We ran GGA-PBEsol on YHf2Al4 (I4/mmm) and found that its average volume per atom is 19.8 Å³/atom.
We ran GGA-PBEsol on LaPt2Si2 (I4/mmm) and found that its average volume per atom is 17.9 Å³/atom.
We ran MACE-MPA-0 (machine-learned potential) on monoclinic Y2Sc2InN5 (No. 12) and found that its average volume per atom is 13.1 Å³/atom.
When Pb3ZrTiRuO9 (Amm2) (-1.2% biaxial strain in the (100) plane) is calculated with HSE06, the average volume per atom is 12.9 Å³/atom.
We ran r²SCAN on tetragonal Ba2Li2STeF2 (No. 99) and found that its average volume per atom is 22.3 Å³/atom.
We ran r²SCAN+rVV10 on trigonal W2CrSe4Te2 (No. 156) (at 6 GPa) and found that its average volume per atom is 20.3 Å³/atom.
We ran rev-vdW-DF2 on monoclinic SbTeSe4 (No. 5) and found that its average volume per atom is 26.9 Å³/atom.
When Hf3NbCN2 (Imm2) is calculated with SOGGA11, the average volume per atom is 13.3 Å³/atom.